Computed values

[GGA-PBEsol] Ir3MoSc4 [I4/mmm, no. 139]: elastic constant C33 = 234.9 GPa, elastic constant C44 = 71.88 GPa, Poisson's ratio (Hill average) = 0.327, longitudinal speed of sound in a polycrystal = 4.774 km/s, transverse speed of sound in a polycrystal = 2.421 km/s, elastic Debye temperature = 317.7 K